When Mo3NiB3 (space group Cmcm, no. 63) is calculated with DFT-r2SCAN, the magnetization M is 0.00 μB per atom.
When NbV2P (space group P4_2/n, no. 86) is calculated with DFT-r2SCAN, the magnetization M is 0.00 μB per atom.
We ran DFT-r2SCAN on TaV2C (space group I4/mmm, no. 139) and found that its magnetization M is 0.00 μB per atom.
When LiCuO (space group I4/mmm, no. 139) is calculated with DFT-r2SCAN, the magnetization M is 0.00 μB per atom.
When PrIr3Al2 (space group P6/mmm, no. 191) is calculated with DFT-r2SCAN (remark: 4f moments left out), the magnetization M is 0.00 μB per atom.
We ran DFT-r2SCAN on Y4Ni3Ge (space group Pmm2, no. 25) and found that its magnetization M is 0.00 μB per atom.
When KSrVO4 (space group Pnma, no. 62) is calculated with DFT-r2SCAN, the magnetization M is 0.00 μB per atom.
When Li5Cu(PO4)2 (space group Pm) is calculated with DFT-HSE06, the magnetization M is 0.00 μB per atom.
When FeSi3 (space group P2_1/m, no. 11) is calculated with DFT-r2SCAN, the magnetization M is 0.00 μB per atom.
When In2TeO6 (space group P4_2/mnm, no. 136) is calculated with DFT-r2SCAN, the magnetization M is 0.00 μB per atom.
When palmierite-type Sr3V2O8 is calculated with DFT-r2SCAN, the magnetization M is 0.00 μB per atom.
We ran DFT-r2SCAN on Sc2Se (space group Pnma, no. 62) (remark: the magnetic order is undecided) and found that its magnetization M is 0.22 μB per atom.